InAl5P3Sb3 (P3m1), Zn(In), 1 in 4
functional: DFT-LDA
remark: doubtful
net spin moment of the cell: 0.004 μB
largest spin moment on one atom: 0.001 μB

Al4N3P (Pm), Si(P), 1 in 4
functional: DFT-LDA
remark: doubtful
net spin moment of the cell: 0.244 μB
largest spin moment on one atom: 0.016 μB